Crystal, Symmetry, Case, Functional, Result
Nb7PtLi24O32, No. 160, -, r²SCAN, crystal density 4.28 g/cm^3; energy relative to competing phases 9 meV/atom; cohesive energy of the solid 5.28 eV atom⁻¹
Sn3Zr5N(10-12), No. 193, -, r²SCAN, vacuum work function 3.98 eV
SrB4O7, No. 31, -, "HSE06 with spin-orbit coupling where it matters, over all directions", conduction-band effective mass 1.36 m0
MnV6Si(111), No. 200, -, r²SCAN, vacuum work function 3.78 eV
CrVB4(11-24), No. 191, -, r²SCAN, E_surf 2.46 J/m²
AlCd2CuS4(001), No. 8, -, r²SCAN, E_surf 0.39 J/m²
La4CaN4, No. 87, face: (0 0 1), r²SCAN+rVV10, area-weighted mean surface energy from the Wulff construction 0.85 J/m²; Wulff area fraction of the main facet family 32 %; flatness of the equilibrium crystal habit 1.08; elongation of the equilibrium crystal habit 1; particle sphericity from the Wulff construction 0.93; formation energy E_f of 5 nm NPs -1.243 eV atom⁻¹
Sr4Ta3O10, I4/mmm, -, "a learned potential, on slabs that it relaxed and DFT didn't", "mean surface energy γ of the equilibrium morphology (slabs relaxed by ML force field, not by DFT) 1.044 J/m²; relative area of the predominant {hkl} family on the equilibrium crystal shape (ECS), from MLIP-optimized slabs without DFT reoptimization 47 %; Wulff shape flatness (MLIP-relaxed slabs, no DFT relaxation) 1.21; elongation of the Wulff construction from slabs optimized with a machine learning interatomic potential but not with DFT 1; sphericity of the equilibrium crystal shape from slabs relaxed with a machine-learning potential rather than DFT 0.91"